[mBEEF] MoInZn2 [P4/mmm] (remark: doubtful): avg. Fermi velocity vF = 6.075 10⁵ m/s
[r²SCAN+D3(BJ)] GeGaSbSe [P3m1]: electron effective mass = 0.17 m_0